Computed values

Formula; Space group; System; Functional; Result
NbW; P4/nmm; -; r²SCAN; cell volume per atom 17 A^3/atom
NbAu2; No. 191; zinc substitutional on niobium, 1 out of 9; PBEsol+D3(BJ)+SOC; D(E) averaged from about 0.4 eV below to about 0.4 eV above EF 0.383 states/eV per atom
δ-Pd2Al3; No. 164; iron substitutional on aluminum (11-fold site), 1 out of 18; HSE06; substitutional energy 1.7 eV
ordered Mg0.2Cd0.4Hg0.4S; No. 44; (100) surface, 8.2 Å thin film; MACE-MPA-0 (machine-learned potential); surface energy 0.3 J/m2